Computed values

We ran r2SCAN on ZrNbMn4 (space group R3m) and found that its d(log moment)/d(log volume) is 1.51 and its bulk modulus B is 86.5 GPa. When AgYCaSe₂S (space group Cmcm, no. 63) is calculated with r2SCAN, the stiffness matrix element C11 is 113 GPa, the stiffness matrix element C12 is 33.5 GPa, the stiffness matrix element C13 is 34.9 GPa, the stiffness matrix element C22 is 94.4 GPa, the stiffness matrix element C23 is 33.4 GPa and the stiffness matrix element C33 is 87.8 GPa. When MgCu₆La₄S₁₀ (space group P1̄, no. 2) is calculated with r2SCAN, the mean Bader charge on lanthanum atoms is 1.89 e, the mean Bader charge on copper atoms is 0.46 e, the mean Bader charge on magnesium atoms is 1.70 e and the mean Bader charge on sulfur atoms is -1.20 e. We ran r2SCAN on V₂InK₃O₈ (space group P3̄m1, no. 164) and found that its effective mass of electrons is 5.80 m0.